First-principles data

Q: What does PBEsol give for BrCaI₂K (P2₁/m, No. 11)?
A: The calculated lowest direct band-gap energy E_dir is 3.792 eV.